Simulation summary

Co2NiSi6 in P-3m1, (10-10) surface, 6.6 Å film by GGA-PBE → electronic density of states near the Fermi level (within about 0.2 eV) 0.517 states/eV per atom
TiZrSrBaO<sub>6</sub> in F-43m by GGA-PBEsol → Debye temperature Θ<sub>D</sub> from the average sound velocity 582.0 K
Bi<sub>3</sub>SbTe<sub>6</sub> in Cm, freestanding sheet, 2 layers by PBEsol+D3(BJ) (remark: doubtful) → ionization energy 4.83 eV
tetragonal LiCoO2 in P4/mmm, no. 123, (110) surface, 8.3 Å film by WC (remark: doubtful: it includes the strain energy of another functional's geometry) → γ<sub>surf</sub> 0.43 J/m2
YLaGeI<sub>2</sub> in P2/m by r2SCAN+rVV10 → theoretical VBM–CBM gap 0.41 eV
CrNaSe<sub>2</sub> in R-3m, neutral chromium vacancy, 28-atom cell, from the pure elements by PET-OMat-S (machine-learned potential) → defect formation energy 2.90 eV
MoWGe<sub>2</sub>Si<sub>2</sub> (010) surface in Cmmm, 4.0 Å film by GGA-PBE → vacuum work function 4.49 eV
anti-NiAs-type NbN (10-10) surface, 12.9 Å film by LDA → vacuum work function 3.28 eV [expt.: NbN (phase not stated): work function = 3.92 eV]
chalcopyrite AgInS2 in I-42d by GGA-PBEsol → unit-cell parameter a 5.801 Å, unit-cell edge length c 11.34 Å, mass density 4.992 g cm⁻³, average nearest-neighbour interatomic distance 2.486 Å, shortest nearest-neighbor distance 2.478 Å [expt.: a = 5.828, c = 11.19 Å (chalcopyrite, L.T., 298 K), density = 4.97 g/cm³ (chalcopyrite)]
NbScLi<sub>2</sub>S<sub>4</sub> in P2/m by WC → electronic density of states near the Fermi level (within about 0.4 eV) 0.381 states/eV per atom
ordered Zr<sub>0.5</sub>Ti<sub>0.5</sub>O<sub>2</sub> in I4<sub>1</sub>/a, neutral zirconium vacancy, 24-atom cell, from the pure elements by MACE-MPA-0+D3(BJ) (machine-learned potential) → defect formation energy 15.70 eV
Ir<sub>3</sub>CaSrO<sub>8</sub> in R3m, neutral calcium antisite on the iridium site, 26-atom cell, from the pure elements by GGA-PBEsol → defect formation energy -4.40 eV